Calculated properties

adsorbed SiF on Co/Si-terminated CoSi<sub>2</sub>(110) / rev-vdW-DF2 / net Bader charge on the adsorbate 0.07 e / work function change on adsorption (one adsorbate per 1.21 nm²) 0.12 eV / highest harmonic wavenumber of the adsorbate 819 cm-1
adsorbed CHNC(CH<sub>3</sub>)NC on Al/Co-terminated CoAl(110) / rev-vdW-DF2 / net Bader charge on the adsorbate -1.26 e / work function change on adsorption (one adsorbate per 0.91 nm²) -0.82 eV / highest harmonic wavenumber of the adsorbate 3065 cm-1
adsorbed TiNI<sub>3</sub> on N/Ti-terminated TiN(100) / rev-vdW-DF2 / net Bader charge on the adsorbate -1.13 e / work function change on adsorption (one adsorbate per 1.07 nm²) 1.59 eV / highest harmonic wavenumber of the adsorbate 782 cm-1
SiH4 adsorbed on GaAs(100)-(2×2), ending in As-S pairs, molecular adsorbate, areal density 0.78 nm⁻² / r2SCAN+rVV10 / net Bader charge on the adsorbate 0.00 e / vacuum level shift on adsorption -0.13 eV